First-principles data

We ran r²SCAN+rVV10 on the reaction O-Si(NCO)3* + NH3 → O-Si(NCO)2(NH2)* + HNCO (co-reactant's ligand exchange; following O-H* + Si(NCO)4 → O-Si(NCO)3* + HNCO; the grafted Si is bonded to one O of the surface) on SiO₂(101) (α-cristobalite, 4.9 single silanols/nm²) (1.63 nm² surface cell) (remark: other bonds change too; the reference surface relaxed to a lower form) and found that its post-reaction bond distance R(Si-N) of the newly formed bond is 1.70 angstrom and its post-reaction bond distance R(H-O) of the newly formed bond is 0.98 angstrom.